- RhMnSe₄ [C2/m]: rev-vdW-DF2 average distance from the Rh site to its 6 nearest neighbors 2.495 Å